RhAl [Pm-3m], V_Al–Br complex, Br coordinated by 8 Rh and 6 Al by r2SCAN meta-GGA (remark: not checked against measurements; the small cell strains the interstitial, raising its energy) → interstitial Br–vacancy binding energy without zero-point correction (positive = attractive) 5.74 eV, interstitial Br–vacancy binding energy including zero-point energy (positive = attractive) 5.76 eV